compound & symmetry & system & functional & remark & result & lab value \\
\hline
monoclinic Nb$_{2}$PtTe$_{6}$ & C2/m & - & r2SCAN+D4 & - & shear elastic modulus 15 GPa; modulus of elasticity 39 GPa & - \\
ZnBe2Se3 & Cc & - & DFT (r2SCAN) & - & magnetic moment 0.00 μB per atom & - \\
orthorhombic SrNbO$_{3}$ & - & - & r2SCAN+rVV10, from the optical spectrum & - & conduction-electron plasma energy 4.68 eV & - \\
(30$\bar{2}$) monoclinic La$_{2}$Zr$_{3}$Si$_{4}$ surface & P2$_{1}$/c & - & DFT (r2SCAN) & - & surface formation energy 1.43 J/m2 & - \\
Ni2GeO4 & Fd-3m & (210) surface & r2SCAN+U+rVV10 & - & surface formation energy 2.07 J/m2 & - \\
monoclinic Sr$_{5}$Ti$_{2}$N$_{6}$ & C2/c & - & hybrid DFT (HSE06) & - & computed bandgap 2.66 eV & - \\
tetragonal Cu$_{2}$GaAlSe$_{4}$ & I$\bar{4}$ & - & r2SCAN's bands fitted to HSE06's (with spin-orbit coupling) & - & input bandgap (HSE06+SOC) 1.74 eV & - \\
orthorhombic C$_{2}$Cl$_{4}$F$_{2}$ & Pnma & - & r2SCAN+D4 & - & volume 20.9 Å³ per atom & - \\
($\bar{1}$12) triclinic Cu$_{3}$MgV$_{4}$O$_{14}$ surface & P1 & - & r2SCAN+U & - & surface formation energy 0.56 J/m2 & - \\
cubic FeCo$_{3}$ & Pm$\bar{3}$m & - & r2SCAN, quasi-harmonic to first order & - & α$_{V}$/3 at 300 K (r2SCAN) 11.04 ×10⁻⁶ K⁻¹; r²SCAN mean coefficient of linear thermal expansion (CLTE) between 300 and 1000 K 11.7 ×10⁻⁶ K⁻¹; r2SCAN-calculated mean Grüneisen constant at 300 K 1.88; α$_{V}$ B$_{T}$ (300 K, r²SCAN) 6.56 MPa/K & - \\
kusachiite (Bi$_{2}$CuO$_{4}$) & - & (102) facet & DFT (r2SCAN) & - & surface formation energy 0.63 J/m2 & - \\
orthorhombic MgCd$_{2}$Se$_{3}$ & Imm2 & - & r2SCAN+rVV10 & - & D$_{calc}$ 4.88 g cm⁻³; energy relative to the most stable decomposition products 9 meV/atom; energy of cohesion 3.06 eV atom⁻¹ & - \\
(010) monoclinic Al$_{3}$BN$_{4}$ surface & Cm & - & DFT (r2SCAN) & - & surface formation energy 1.91 J/m2 & - \\
Ti2ReTc & Fm-3m & - & the bands' velocities (r2SCAN, with PBEsol's spin-orbit correction) & - & plasma energy ħω_p calculated with r2SCAN, including any SOC shift 7.37 eV & - \\
orthorhombic Tl$_{2}$Cu$_{2}$SnS$_{4}$ & Ibam & - & r2SCAN's bands fitted to HSE06's (with spin-orbit coupling) & - & input bandgap (HSE06+SOC) 0.86 eV & - \\
Ca2SnIrO6 & P21/c & - & Meep, on r2SCAN with the gap of HSE06 & - & wire-grid polarisation extinction ratio for 248 nm light 7.9 dB; transmittance of the wire-grid polariser at a wavelength of 248 nm 68 % & - \\
tetragonal BaAu$_{2}$O$_{4}$ & I4$_{1}$/a & - & DFT (r2SCAN) & - & D$_{calc}$ 9.19 g cm⁻³; energy relative to the most stable decomposition products -227 meV/atom; energy of cohesion 4.11 eV atom⁻¹ & - \\
trigonal AgAl$_{8}$ & P$\bar{3}$m1 & - & DFT (r2SCAN) & - & formation energy per atom 0.00 eV atom⁻¹ & - \\
rhombohedral GaAlSb$_{2}$ & R3m & - & evGW0 from r2SCAN & - & E$_{g}$^dir (evGW₀) 1.16 eV & - \\
CaPtTeO6 & P312 & - & DFT (r2SCAN) & - & D$_{calc}$ 6.47 g cm⁻³; energy relative to the most stable decomposition products -53 meV/atom; energy of cohesion 4.58 eV atom⁻¹ & - \\
wolframite-type MnMoO$_{4}$ & P2/c & - & HSE06 with spin-orbit coupling where it matters, at 300 K & without spin-orbit coupling & m*$_{DOS}$,e (HSE06) 3.00 mₑ & - \\
tetragonal La$_{2}$Sc$_{2}$O & P4/mmm & - & DFT (r2SCAN) & - & magnetic moment 0.00 μB per atom & - \\
monoclinic K$_{2}$Sb$_{4}$O$_{11}$ & C2/m & - & DD-r2SCANH with spin-orbit coupling & - & minimum direct energy gap less the fundamental gap with the dielectric-dependent hybrid DD-r²SCANH 0.04 eV & - \\
hexagonal CaHg$_{3}$ & P6$_{3}$/mmc & - & r2SCAN+rVV10 & - & formation energy per atom -0.46 eV atom⁻¹ & formation enthalpy = -180 kJ/mol (298 K, Knudsen effusion mass spectrometry) \\